Calculated properties

cluster of 5 Cu atoms on the 2×1-reconstructed Ge(100) surface with one H adsorbed on each dimer atom, lowest form found, unreacted with the surface / PBEsol (remark: the same calculation in r2SCAN+rVV10 missed its lab check; an atom lies within the surface; may include a change of the surface itself; includes the cost of raising sunken adatoms to the surface; rests on an intact structure that is metastable against reacting with the surface) / energy to detach one atom as an isolated adatom 0.94 eV